Computed values

HSE03 predicts that hexagonal Ni$_3$Pd$_3$Cd$_2$ (P$\bar{6}$m2) (SL with (m, n) = (1, 1)) has a volume of 15.4 Å³ per atom. SevenNet-0 (machine-learned potential) gives KInO2 (P63/mmc) a volume of 15.1 Å³ per atom. r2SCAN meta-GGA gives orthorhombic Sr$_3$CaCuAgSb$_2$ (Pmm2) (SL with (m, n) = (1, 1)) a volume of 29.6 Å³ per atom. r2SCAN meta-GGA gives BaPt2CuAgAu (Cccm) (1 + 1 superlattice) a volume of 20.1 Å³ per atom.